First-principles data

O at the fcc Cu Σ13 (510)[001] symmetric tilt boundary, 1 solute atom per 0.98 nm² by r2SCAN meta-GGA (remark: this method missed its lab check) → E_seg,min (from a bulk Cu interstitial site, negative if bound) -1.34 eV